Crystal, Case, Method, Remark, ⁷¹Ga C_Q [MHz], ηQ
a-InGaZnO₄ obtained at a quenching rate of 3 K ps⁻¹, "Ga atom (bonded to 4 O; 3.22 Å from the defect) at interstitial H (charge +1; as a hydroxyl; nearest metals Zn at 2.5 Å, In at 2.6 Å, Ga at 2.9 Å, Zn at 2.9 Å and Zn at 3.1 Å)", r2SCAN, such values missed their lab check; a learned potential made the glass; includes a lasting rearrangement of the glass, -13.4, 0.59